{"compound": "intermetallic Mg7Zr2", "space_group": "P-31m, no. 162", "method": "r2SCAN", "net magnetic moment [μB per atom]": 0.3}
{"compound": "Ag2Ta2O7", "space_group": "Fd-3m", "method": "r2SCAN", "net magnetic moment [μB per atom]": 0.2}
{"compound": "YbCaGe2N4", "space_group": "I-4, no. 82", "method": "r2SCAN", "net magnetic moment [μB per atom]": 0.0}
{"compound": "La8Co4In", "space_group": "C2/m", "method": "r2SCAN", "net magnetic moment [μB per atom]": 0.0}
{"compound": "lithium cerium bismuth sulfide Li3CeBi2S6", "space_group": "C2/m, no. 12", "method": "r2SCAN", "net magnetic moment [μB per atom]": 0.1}
{"compound": "La5Ga2Sn", "space_group": "I4/mcm", "method": "r2SCAN", "net magnetic moment [μB per atom]": 0.0}
{"compound": "thallium silver neptunium chloride Tl2AgNpCl8", "space_group": "P2/m, no. 10", "method": "r²SCAN+U", "net magnetic moment [μB per atom]": 0.0}
{"compound": "yttrium nickel telluride Y6NiTe2", "space_group": "P-62m, no. 189", "method": "r²SCAN+rVV10", "net magnetic moment [μB per atom]": 0.0}